Simulation summary

r2SCAN meta-GGA run on AgMg2WO6 [P1], T/K = 300 finished: frequency at which the normalised accumulated lattice thermal conductivity for 100 nm crystallites reaches 50% = 67 cm-1, frequency at which the normalised accumulated lattice thermal conductivity for 100 nm crystallites reaches 90% = 210 cm-1
r2SCAN meta-GGA run on cubic lithium sulfide, T/K = 300 finished: frequency at which the normalised accumulated lattice thermal conductivity for 100 nm crystallites reaches 50% = 160 cm-1, frequency at which the normalised accumulated lattice thermal conductivity for 100 nm crystallites reaches 90% = 324 cm-1
r2SCAN meta-GGA run on magnesium dititanate [Cmcm], T/K = 600 finished: frequency at which the normalised accumulated lattice thermal conductivity for 100 nm crystallites reaches 50% = 139 cm-1, frequency at which the normalised accumulated lattice thermal conductivity for 100 nm crystallites reaches 90% = 668 cm-1
r²SCAN+rVV10 run on Sr2Ca2BiSbO [I4mm], T/K = 600 finished: frequency at which the normalised accumulated lattice thermal conductivity for 100 nm crystallites reaches 50% = 54 cm-1, frequency at which the normalised accumulated lattice thermal conductivity for 100 nm crystallites reaches 90% = 214 cm-1
r2SCAN meta-GGA run on cryolite-type sodium aluminum hexahydride, T/K = 300 finished: frequency at which the normalised accumulated lattice thermal conductivity for 100 nm crystallites reaches 50% = 70 cm-1, frequency at which the normalised accumulated lattice thermal conductivity for 100 nm crystallites reaches 90% = 187 cm-1
r2SCAN meta-GGA run on orthorhombic Pr2SiO4Te, T/K = 600 finished: frequency at which the normalised accumulated lattice thermal conductivity for 100 nm crystallites reaches 50% = 64 cm-1, frequency at which the normalised accumulated lattice thermal conductivity for 100 nm crystallites reaches 90% = 276 cm-1
r2SCAN meta-GGA run on Ba6Sc2Al4O15 [P2/c], at 300 K finished: frequency at which the normalised accumulated lattice thermal conductivity for 100 nm crystallites reaches 50% = 53 cm-1, frequency at which the normalised accumulated lattice thermal conductivity for 100 nm crystallites reaches 90% = 357 cm-1
r2SCAN meta-GGA run on YHfSbO6 [P-31c], T/K = 600 finished: frequency at which the normalised accumulated lattice thermal conductivity for 100 nm crystallites reaches 50% = 70 cm-1, frequency at which the normalised accumulated lattice thermal conductivity for 100 nm crystallites reaches 90% = 257 cm-1
r2SCAN meta-GGA run on HoGaO3 [Pnma], at 300 K finished: frequency at which the normalised accumulated lattice thermal conductivity for 100 nm crystallites reaches 50% = 80 cm-1, frequency at which the normalised accumulated lattice thermal conductivity for 100 nm crystallites reaches 90% = 294 cm-1
r²SCAN+rVV10 run on Cd4TeSe2S [I-42m], at 300 K finished: frequency at which the normalised accumulated lattice thermal conductivity for 100 nm crystallites reaches 50% = 32 cm-1, frequency at which the normalised accumulated lattice thermal conductivity for 100 nm crystallites reaches 90% = 91 cm-1
r2SCAN meta-GGA run on Cu3VTe3Se [R3m], T/K = 300 finished: frequency at which the normalised accumulated lattice thermal conductivity for 100 nm crystallites reaches 50% = 44 cm-1, frequency at which the normalised accumulated lattice thermal conductivity for 100 nm crystallites reaches 90% = 90 cm-1
r²SCAN+U run on HfV2F8 [C2/m], at 600 K finished: frequency at which the normalised accumulated lattice thermal conductivity for 100 nm crystallites reaches 50% = 57 cm-1, frequency at which the normalised accumulated lattice thermal conductivity for 100 nm crystallites reaches 90% = 210 cm-1
r²SCAN+rVV10 run on RbVP2S7 [C2], T/K = 600 finished: frequency at which the normalised accumulated lattice thermal conductivity for 100 nm crystallites reaches 50% = 56 cm-1, frequency at which the normalised accumulated lattice thermal conductivity for 100 nm crystallites reaches 90% = 259 cm-1
r2SCAN meta-GGA run on NZP-type RbHf2(PO4)3, T/K = 300 finished: frequency at which the normalised accumulated lattice thermal conductivity for 100 nm crystallites reaches 50% = 67 cm-1, frequency at which the normalised accumulated lattice thermal conductivity for 100 nm crystallites reaches 90% = 209 cm-1
r²SCAN+rVV10 run on Ba3Al2As4 [Pnma], T/K = 600 finished: frequency at which the normalised accumulated lattice thermal conductivity for 100 nm crystallites reaches 50% = 32 cm-1, frequency at which the normalised accumulated lattice thermal conductivity for 100 nm crystallites reaches 90% = 111 cm-1
r²SCAN+rVV10 run on PtP2S6 [R3], T/K = 600 finished: frequency at which the normalised accumulated lattice thermal conductivity for 100 nm crystallites reaches 50% = 55 cm-1, frequency at which the normalised accumulated lattice thermal conductivity for 100 nm crystallites reaches 90% = 97 cm-1
r2SCAN meta-GGA run on niobium(III) oxide [R-3], T/K = 300 finished: frequency at which the normalised accumulated lattice thermal conductivity for 100 nm crystallites reaches 50% = 81 cm-1, frequency at which the normalised accumulated lattice thermal conductivity for 100 nm crystallites reaches 90% = 203 cm-1
r2SCAN meta-GGA run on ordered TiGe0.125Si0.875 [P-1], T/K = 600 finished: frequency at which the normalised accumulated lattice thermal conductivity for 100 nm crystallites reaches 50% = 111 cm-1, frequency at which the normalised accumulated lattice thermal conductivity for 100 nm crystallites reaches 90% = 229 cm-1
r2SCAN meta-GGA run on spinel tricobalt tetraselenide [Fd-3m], T/K = 600 finished: frequency at which the normalised accumulated lattice thermal conductivity for 100 nm crystallites reaches 50% = 75 cm-1, frequency at which the normalised accumulated lattice thermal conductivity for 100 nm crystallites reaches 90% = 164 cm-1
r2SCAN meta-GGA run on gadolinium tungstate [C2/c], T/K = 300 finished: frequency at which the normalised accumulated lattice thermal conductivity for 100 nm crystallites reaches 50% = 49 cm-1, frequency at which the normalised accumulated lattice thermal conductivity for 100 nm crystallites reaches 90% = 308 cm-1
r2SCAN meta-GGA run on zircon-type thulium phosphate, T/K = 600 finished: frequency at which the normalised accumulated lattice thermal conductivity for 100 nm crystallites reaches 50% = 83 cm-1, frequency at which the normalised accumulated lattice thermal conductivity for 100 nm crystallites reaches 90% = 286 cm-1
r²SCAN+rVV10 run on beta-CsBiS2, T/K = 300 finished: frequency at which the normalised accumulated lattice thermal conductivity for 100 nm crystallites reaches 50% = 26 cm-1, frequency at which the normalised accumulated lattice thermal conductivity for 100 nm crystallites reaches 90% = 173 cm-1
r²SCAN+rVV10 run on ordered Ba3As0.5P1.5 [R3], T/K = 300 finished: frequency at which the normalised accumulated lattice thermal conductivity for 100 nm crystallites reaches 50% = 35 cm-1, frequency at which the normalised accumulated lattice thermal conductivity for 100 nm crystallites reaches 90% = 97 cm-1
r²SCAN+rVV10 run on CaBiSe2F [P4/nmm], at 300 K finished: frequency at which the normalised accumulated lattice thermal conductivity for 100 nm crystallites reaches 50% = 63 cm-1, frequency at which the normalised accumulated lattice thermal conductivity for 100 nm crystallites reaches 90% = 153 cm-1
r²SCAN+rVV10 run on KTlO [C2/m], T/K = 300 finished: frequency at which the normalised accumulated lattice thermal conductivity for 100 nm crystallites reaches 50% = 39 cm-1, frequency at which the normalised accumulated lattice thermal conductivity for 100 nm crystallites reaches 90% = 123 cm-1
r2SCAN meta-GGA run on Hg(OH)F [P212121], at 300 K finished: frequency at which the normalised accumulated lattice thermal conductivity for 100 nm crystallites reaches 50% = 40 cm-1, frequency at which the normalised accumulated lattice thermal conductivity for 100 nm crystallites reaches 90% = 121 cm-1
r2SCAN meta-GGA run on LiPr2(CN2)2F3 [C2/c], at 300 K finished: frequency at which the normalised accumulated lattice thermal conductivity for 100 nm crystallites reaches 50% = 64 cm-1, frequency at which the normalised accumulated lattice thermal conductivity for 100 nm crystallites reaches 90% = 158 cm-1
r2SCAN meta-GGA run on Ba3Er2Cu2PtO10 [C2/m], T/K = 300 finished: frequency at which the normalised accumulated lattice thermal conductivity for 100 nm crystallites reaches 50% = 60 cm-1, frequency at which the normalised accumulated lattice thermal conductivity for 100 nm crystallites reaches 90% = 251 cm-1
r2SCAN meta-GGA run on Ca2Si9B36C [Cm], at 600 K finished: frequency at which the normalised accumulated lattice thermal conductivity for 100 nm crystallites reaches 50% = 123 cm-1, frequency at which the normalised accumulated lattice thermal conductivity for 100 nm crystallites reaches 90% = 267 cm-1
r2SCAN meta-GGA run on LiCaGaN2 [P2_1/c], T/K = 600 finished: frequency at which the normalised accumulated lattice thermal conductivity for 100 nm crystallites reaches 50% = 90 cm-1, frequency at which the normalised accumulated lattice thermal conductivity for 100 nm crystallites reaches 90% = 232 cm-1
r²SCAN+rVV10 run on ordered Mg0.5Hg0.5Se [Cm], T/K = 300 finished: frequency at which the normalised accumulated lattice thermal conductivity for 100 nm crystallites reaches 50% = 56 cm-1, frequency at which the normalised accumulated lattice thermal conductivity for 100 nm crystallites reaches 90% = 98 cm-1
r2SCAN meta-GGA run on Rb2Pt(IO3)6 [R-3], T/K = 300 finished: frequency at which the normalised accumulated lattice thermal conductivity for 100 nm crystallites reaches 50% = 38 cm-1, frequency at which the normalised accumulated lattice thermal conductivity for 100 nm crystallites reaches 90% = 169 cm-1